First-principles data

Sn4SeS3 [Cm] by hybrid DFT (HSE06) (remark: doubtful: it includes the strain energy of another functional's geometry) -> SnSe–SnS mixing energy (Cmcm endmembers as reference) -0.741 meV per atom